DFT results

At the r2SCAN+SOC level, K substituting for La in La3TiBi5 (P63/mcm) (1 in 12) (remark: doubtful) shows a density of states within about 0.4 eV of the Fermi energy of 0.368 states/eV per atom.